{"formula": "SiGe", "sg": "R3m", "case": "+0.5% equibiaxial strain in (11-20)", "xc": "PBEsol", "out-of-plane strain normal to (11-20) [%]": -0.235}
{"formula": "SnSi2Ge3", "sg": "P3m1", "case": "-0.8% equibiaxial strain in (11-20)", "xc": "PBE", "out-of-plane strain normal to (11-20) [%]": 0.389}
{"formula": "wurtzite gallium phosphide", "sg": "P63mc", "case": "+1.5% equibiaxial strain in (11-20)", "xc": "PBEsol", "out-of-plane strain normal to (11-20) [%]": -0.758}
{"formula": "In2AlP3", "sg": "P3m1", "case": "+1% biaxial strain in the (11-20) plane", "xc": "PBE", "out-of-plane strain normal to (11-20) [%]": -0.620}